First-principles data

When cubic ordered Mg₀.₂₅Zn₀.₇₅Se (P4̄3m, No. 215) is calculated with PET-OMAD-S (machine-learned potential) (remark: without LO-TO splitting), the ω_max(Γ) is 296 cm^-1.
When tetragonal As1 Lu2 O2 (I4/mmm, No. 139) is calculated with DFT-HSE06 (remark: without LO-TO splitting), the ω_max(Γ) is 602 cm^-1.
We ran PET-OMat-S (machine-learned potential) on orthorhombic Cd1 N2 Ti1 (Pna2₁, No. 33) (remark: without LO-TO splitting) and found that its ω_max(Γ) is 761 cm^-1.
When LuPtC2 (P4/nmm) is calculated with DFT-HSE06 (remark: without LO-TO splitting), the ω_max(Γ) is 1446 cm^-1.
When monoclinic Br4 Pb1 Rb2 (C2/m, No. 12) is calculated with PET-OMat-S (machine-learned potential) (remark: doubtful: it relaxed to a cell whose proportions differ from the given one's by over 8%; without LO-TO splitting), the ω_max(Γ) is 125 cm^-1.
When Ag2AuAl (P4/mmm) is calculated with DFT-PBEsol (remark: without LO-TO splitting), the ω_max(Γ) is 252 cm^-1.
When tetragonal Ge1 S1 Te4 Zn4 (I4mm, No. 107) is calculated with SevenNet-0 (machine-learned potential) (remark: doubtful: it relaxed to a cell whose proportions differ from the given one's by over 8%; without LO-TO splitting), the ω_max(Γ) is 272 cm^-1.
When orthorhombic Al7 Cu2 Pt5 (Cmmm, No. 65) is calculated with PET-OMat-S (machine-learned potential) (remark: without LO-TO splitting), the ω_max(Γ) is 319 cm^-1.
We ran PET-MAD-S 1.6 (machine-learned potential) on orthorhombic F4 Nb3 O8 Sb1 (Pmm2, No. 25) (remark: without LO-TO splitting) and found that its ω_max(Γ) is 1009 cm^-1.
When trigonal N6 S2 Te1 Ti6 (P3̄1m, No. 162) is calculated with DFT-PBEsol (remark: without LO-TO splitting), the ω_max(Γ) is 668 cm^-1.
We ran WC on tetragonal ordered Sr₀.₈Ca₀.₂S (I4/mmm, No. 139) (remark: without LO-TO splitting) and found that its ω_max(Γ) is 291 cm^-1.
We ran DFT-r2SCAN on PuRh2 (Fd-3m) (remark: doubtful; without LO-TO splitting) and found that its ω_max(Γ) is 270 cm^-1.
We ran SevenNet-l3i5 (machine-learned potential) on LaBi2 (P4/nmm) (remark: doubtful: it relaxed to a cell whose proportions differ from the given one's by over 8%; without LO-TO splitting) and found that its ω_max(Γ) is 111 cm^-1.
We ran PET-OMAD-S (machine-learned potential) on monoclinic Pb3 Ru7 (C2/m, No. 12) (remark: without LO-TO splitting) and found that its ω_max(Γ) is 217 cm^-1.
We ran DFT-PBEsol on SrAl2S4 (I422) (remark: without LO-TO splitting) and found that its ω_max(Γ) is 506 cm^-1.
We ran SevenNet-l3i5 (machine-learned potential) on Sr2BiSbO6 (C2/m) (remark: without LO-TO splitting) and found that its ω_max(Γ) is 658 cm^-1.